Computed values

With PBEsol, for the best-conducting or the mean polarisation, we obtain for ScAlTe (No. 129) (wavelength: 800, thickness: 10) a lowest plasmon energy for the most conductive or the average polarisation of 16.47 eV.

With r2SCAN, for the best-conducting or the mean polarisation, we obtain for Ir₂B (No. 194) a lowest plasmon energy for the most conductive or the average polarisation of 14.98 eV.